compound  case  functional  lowest integrated Hirshfeld spin density on a single CH3 ligand  maximum Hirshfeld spin on an individual methyl ligand
gaseous Mo(NtBu)Me2  name: (tert-butylimido)dimethylmolybdenum  ωB97X-D3(BJ)  0.05  0.06